Calculations on PtCaGe [No. 44] with SCAN+rVV10 (remark: doubtful: it includes the strain energy of another functional's geometry) yield a formation energy of -1.09 eV/atom.
Calculations on Bi₂In₂Ca [No. 194] with DFT (LDA) (remark: doubtful: it includes the strain energy of another functional's geometry) yield a formation energy of -0.32 eV/atom.
Calculations on GaAl₃Cu₄Te₈ [No. 5] with DFT (r2SCAN) yield a formation energy of -0.41 eV/atom.
With r2SCAN+rVV10, we obtain for FeCoPBr [Pmm2] a formation energy of 0.08 eV/atom.
Calculations on NdLa₃S₄F₄ [No. 107] with DFT (PBEsol) yield a formation energy of -3.12 eV/atom.
Calculations on YSeO₃F [No. 14] with optB86b-vdW (remark: doubtful: it includes the strain energy of another functional's geometry) yield a formation energy of -2.58 eV/atom.
With DFT (r2SCAN), we obtain for ZrNb2C3 [Immm] a formation energy of -0.83 eV/atom.
Calculations on Cs3Bi2Cl9 [P321] with PET-OMAD-S+D3(BJ) (machine-learned potential) (remark: doubtful) yield a formation energy of -1.63 eV/atom.
With DFT (PBEsol), we obtain for Pd₂ThGe₂ [No. 139] a formation energy of -0.86 eV/atom.
With hybrid DFT (HSE06), we obtain for FeMnNi₂ [No. 5] (remark: doubtful: it includes the strain energy of another functional's geometry) a formation energy of 0.07 eV/atom.
With DFT (r2SCAN), we obtain for CuSr₂ [No. 140] a formation energy of 0.06 eV/atom.
Calculations on ZnCdSSe [No. 31] with DFT (PBEsol) yield a formation energy of -0.66 eV/atom.
Calculations on Y₃Sb₂Te [No. 164] with BLYP (remark: doubtful: it includes the strain energy of another functional's geometry) yield a formation energy of -1.29 eV/atom.
With SG4, we obtain for RhNb₄Ti₄ [No. 139] (remark: doubtful: it includes the strain energy of another functional's geometry) a formation energy of -0.18 eV/atom.
Calculations on Ca3Ag6Sn5Si [Fmm2] with DFT (r2SCAN) yield a formation energy of -0.29 eV/atom.
Calculations on a sheet of SnAsTe3 [R3m] (1 layer) with PET-MAD-S 1.6 (machine-learned potential) (remark: doubtful: it includes the strain energy of another functional's geometry) yield a formation energy of -0.09 eV/atom.
With rVV10, we obtain for an atomically thin sheet of GeTiSe₃ [No. 148] (layer count 1) a formation energy of -0.55 eV/atom.
With DFT (r2SCAN), we obtain for Hf3Ni4Ge2Si2 [Immm] a formation energy of -0.81 eV/atom.
With SevenNet-l3i5 (machine-learned potential), we obtain for Zn₈Mg₂Se₂Te₃S₅ [No. 6] a formation energy of -0.77 eV/atom.
With DFT (PBEsol), we obtain for Ir₂LaB₂C [No. 139] a formation energy of -0.57 eV/atom.
With hybrid DFT (HSE06), we obtain for AgPt₈ [No. 162] (remark: doubtful: it includes the strain energy of another functional's geometry) a formation energy of 0.02 eV/atom.
With OFR2, we obtain for In₆Ti₅ [No. 71] (remark: doubtful: it includes the strain energy of another functional's geometry) a formation energy of -0.15 eV/atom.
With TM, we obtain for RuCuGa2 [P4/mmm] (remark: doubtful: it includes the strain energy of another functional's geometry) a formation energy of -0.30 eV/atom.
With hybrid DFT (HSE06), we obtain for InPtSr [No. 62] (remark: doubtful: it includes the strain energy of another functional's geometry) a formation energy of -0.86 eV/atom.
With PET-OMAD-S (machine-learned potential), we obtain for Cu₄Y₃Si₂ [No. 12] a formation energy of -0.52 eV/atom.
With PET-MAD-S 1.6 (machine-learned potential), we obtain for NbVRu2 [P4/mmm] a formation energy of -0.30 eV/atom.
With MACE-MPA-0 (machine-learned potential), we obtain for RhIrSr₂O₈ [No. 5] a formation energy of -1.56 eV/atom.
With GAM, we obtain for CuYAs₂ [No. 139] (remark: doubtful: it includes the strain energy of another functional's geometry) a formation energy of -0.41 eV/atom.
Calculations on PbSnGaIn₉ [No. 25] with DFT (r2SCAN) (remark: doubtful: it includes the strain energy of another functional's geometry) yield a formation energy of 0.04 eV/atom.
With DFT (PBEsol), we obtain for Ag₄Ca₂Ba₂Te₃SF₄ [No. 107] a formation energy of -1.93 eV/atom.
With PBEsol+D3, we obtain for Zn₂CdSeTe₂ [No. 119] a formation energy of -0.30 eV/atom.
Calculations on V₃Si₅Ge [No. 5] with RPA@r2SCAN yield a formation energy of -0.35 eV/atom.